Compound & System & Functional & Remark & Change in oxygen K-edge X-ray absorption onset energy from that of the same atom without the defect [eV] & Centre-of-gravity shift of the O K-edge absorption spectrum with respect to the same atom in the defect-free cell [eV] \\
\hline
low-density amorphous structure of InGaZnO₄ at 5.53 grams per cubic centimetre & O atom (neighbours Ga at 1.89 Å (which has 4 O), Ga at 1.90 Å (4 O), Ga at 1.97 Å (4 O); 3.83 Å from the defect) at an O vacancy (charge +2; the missing O was bonded to 2 In and 1 Ga; nearest metals In at 2.5 Å, Ga at 3.0 Å, In at 3.0 Å, Zn at 3.1 Å and In at 3.3 Å) & LAK with a full core hole on r2SCAN geometries & such values missed their lab check; a learned potential made the glass & 0.67 & 0.04 \\